Simulation summary

## monoclinic ordered Sc2Te2.75Se0.25 (C2)
GGA-PBEsol results
energy of mixing from Sc2Te3 and Sc2Se3 in the Fddd structure: 4.999 meV/atom